compound	case	method	remark	⁷¹Ga C_Q [MHz]
low-density amorphous InGaZnO4 (5.24 g/cm³)	Ga atom (bonded to 4 O; 2.94 Å from the defect) at interstitial H (charge -1; as H on metal; nearest metals Ga at 1.6 Å, In at 2.0 Å, Ga at 2.9 Å, Ga at 3.1 Å and Ga at 3.1 Å)	LAK on r²SCAN geometries	such values missed their lab check; a learned potential made the glass; usually not the lowest form at this charge	-20.2